DFT results

[ωB97M-V/SMD//B3LYP-D4 with no outer waters] [Sr(C10H12N2O8)(H2O)3]²⁻ in aqueous solution, tricapped trigonal prismatic, singlet, ligand bound by 2 amine N and 4 carboxyl O; ligand, in any protonation state: ethylenediaminetetraacetate: HOMO energy = -8.997 eV, LUMO energy (may be a diffuse state) = 0.664 eV, continuum solvation energy = -832.2 kJ/mol, dipole moment (about the center of mass) = 14.56 D
[DD-PBE0 on HSE06 geometries] alpha-quartz silicon(IV) oxide (P3_221, no. 154), Sn_{Si}–Li_{i} complex, charge state 0, total spin 1/2, approximate point group C1: net spin on all the Li atoms = 0.00 electrons, net spin on all the O atoms = 0.51 electrons, net spin on all the Si atoms = 0.01 electrons, net spin on all the Sn atoms = 0.49 electrons
[r2SCAN+rVV10//rev-vdW-DF2] the reaction SiCl4* → SiCl3* + Cl* on Ru/Si-terminated CsCl-type RuSi(110) precovered with 12.3 F per nm², 0.97 nm² cell (remark: the same calculation in rev-vdW-DF2 missed its lab check on clean surfaces' barriers; the layer has a lower arrangement that the search missed; the surface itself rearranges; counts from the reactant's rearranged layer; the top may be too high, as its layer is in a higher form than the reactant's; may include a further rebuilding of the surface; only an estimate, as no saddle converged; DFT didn't follow the whole path): energy of the transition state relative to the gas-phase reactant = 2.60 eV
[ωB97M-V/C-PCM//B3LYP-D4] aqueous reaction of H3PO4 with GeF3-NH2 (a model cluster for the oxidised surface of germanium nitride) that breaks the Ge–N bond, with 3 extra explicit water molecules and 1 M etchant, via an associative route (remark: this method missed its lab check; the change with temperature is unreliable): log10 of the Eyring rate per bond in s⁻¹ (80 °C, 1 mol/L of etchant) = -1.4, log10 of the Eyring rate per bond in s⁻¹ (160 °C, 1 mol/L of etchant) = 1.3